Calculated properties

## Fe$_{5}$Pt$_{2}$PdNi$_{2}$ (space group #47), (110) face, slab thickness = 6.4 Å
HSE12s results
calculated band gap: 0.00 eV

## ZrMoO$_{4}$ (space group #141), (110) face, slab thickness = 3.5 Å
r2SCAN meta-GGA results
magnetic moment: 0.33 μB per atom

## chalcopyrite zinc germanium arsenide, Si-on-Ge substitution, 1/10 substitution
rev-vdW-DF2 results
remark: doubtful: it includes the strain energy of another functional's geometry
substitution energy: -0.15 eV

## 2H-silver, Ni substitutional, 1/36 substitution
HSE06 hybrid DFT results
density of states within about 0.4 eV of the Fermi level: 0.268 states/eV per atom